Simulation summary

crystal & space group & case & method & result \\
\hline
Na$_{4}$HCl$_{3}$ & No. 221 & - & GGA-PBEsol & bulk modulus 25 GPa \\
fluorite CdF$_{2}$ & - & +1.6% (001) biaxial strain, out-of-plane dimension fixed & LDA & energy relative to the unstrained cell 4.835 meV/atom; mean in-plane stress, positive in tension 4.345 GPa \\